Calculated properties

Ga3Ir2LiTi3 in #189
functional: r²SCAN
density: 9.27 g/cm³
energy above competing phases: 42 meV/atom
cohesive energy: 4.94 eV/atom
states at Fermi level: 0.35 per eV per atom

Cs2F6NaSb in #225
functional: r2SCAN+rVV10
volume: 18.2 Å³ per atom

BN in #186
functional: optB86b-vdW
computed band gap: 4.02 eV
measured: BN (phase not stated): band gap = 6.4 eV (300 K, indirect)

AsBr3Cd3 in #6
functional: r2SCAN+rVV10
density: 4.92 g/cm³
energy above competing phases: 51 meV/atom
cohesive energy: 2.32 eV/atom

TlAgTe in P4/nmm
functional: r²SCAN
electronic permittivity: 12.71
lowest optical vibration at Γ: -13 cm⁻¹
highest vibration at Γ, with the longitudinal shift: 111 cm⁻¹

As2NiTm2 in #194
functional: r²SCAN
remark: 4f moments left out
net moment: 0.00 μB per atom

Cu2Ga2LiY in #65
functional: phonons alone in r2SCAN, at 300 K
mean free path of electrons at 300 K in r2SCAN: 6.8 nm

BiCl2F in P21/m
functional: r2SCAN+rVV10
net moment: 0.00 μB per atom

AuCu3-type Bi3La
functional: isotropic Eliashberg theory in PBEsol
superconducting temperature by isotropic Eliashberg theory: 2.6 K

BeNi2Si3 in #115
functional: a learned potential, on a structure that the potential relaxed and DFT didn't
volume by a learned potential, on a structure that it relaxed and DFT didn't: 12.34 Å³ per atom
formation energy by a learned potential, on a structure that it relaxed and DFT didn't: -0.317 eV per atom
energy above rivals by a learned potential, on a structure that it relaxed and DFT didn't: 54 meV per atom

BrCsORb2 in #123
functional: G₀W₀@r2SCAN
least direct gap by G0W0 from r2SCAN: 2.10 eV
excess of the least direct gap over the band gap by G0W0 from r2SCAN: 0.00 eV

YNiIr3Pt in P-6m2, element: Y
functional: a learned potential, harmonic, on a structure that the potential relaxed and DFT didn't
lowest optical phonon at Γ (negative if imaginary) by a learned potential: 33 cm⁻¹
highest phonon at Γ without the LO shift by a learned potential: 262 cm⁻¹
lowest phonon among the waves that double the cell (negative if imaginary) by a learned potential: 24 cm⁻¹
most imaginary phonon (negative, or 0 if there is none) by a learned potential: 0 cm⁻¹
top of the phonon spectrum by a learned potential: 288 cm⁻¹
mean phonon frequency by a learned potential: 139 cm⁻¹